{"formula": "orthorhombic YF3", "sg": "Pnma", "case": "La on Y's site", "xc": "r2SCAN with HSE06 band edges", "unpaired electrons (charge 0)": 0.00, "unpaired electrons (charge -1)": 1}
{"formula": "diamond-cubic Ge", "case": "vacancy (V_Ge)", "xc": "HSE06", "remark": "shallow levels aren't counted", "highest stable charge [e]": 0, "lowest stable charge [e]": -4}
{"formula": "titanite-type CaAlSiO4F", "case": "aluminum-site cobalt (Co_Al)", "xc": "r2SCAN with HSE06 band edges", "remark": "further charges may be stable", "zero phonon line (electron capture at charge +1) [eV]": 6.17, "relaxation energy (electron capture at charge +1) [eV]": 0.82, "mean phonon energy (electron capture at charge +1) [meV]": 93, "lower bound on the Huang Rhys factor (electron capture at charge +1)": 8.8, "classical barrier to nonradiative capture (electron capture at charge +1) [eV]": 8.77, "emission peak if radiative (electron capture at charge +1) [eV]": 5.35}
{"formula": "Y2PdAu", "sg": "P2_1/m, no. 11", "case": "(10-1)-oriented surface, outermost layer Au, subsurface Y", "xc": "r²SCAN", "surface energy [J/m²]": 1.2}